compound & space group & system & method & result & experiment \\
\hline
cubic In27SbP26 & F-43m & - & r2SCAN+rVV10 & bulk modulus 69 GPa & - \\
Sc5SiTe5 & C2/m & - & r2SCAN+rVV10 & volume 26.2 Å³ per atom & - \\
monoclinic Ge2SiO6 & C2/c & - & DFT (r2SCAN) & bulk modulus 31 GPa & - \\
AgRh2S4 & Fd-3m & (110) surface & DFT (r2SCAN) & surface energy 0.88 J/m² & - \\
orthorhombic MnPd3Cu4 & Immm & - & DFT (r2SCAN) & bulk modulus 161 GPa & - \\
monoclinic Cs3PrO3(110) surface & C2/m & - & DFT (r2SCAN) & surface energy 0.22 J/m² & - \\
YNiBN & P4/nmm & - & r2SCAN+rVV10 & shear modulus 116 GPa; Young's modulus 290 GPa & - \\
monoclinic FeAsSe & P2_1/c & - & hybrid DFT (HSE06) & calculated band gap 1.72 eV & band gap = 0.6 eV (arsenopyrite type, ceramic, thermal gap, from data at 600-900 K, resistivity versus temperature) \\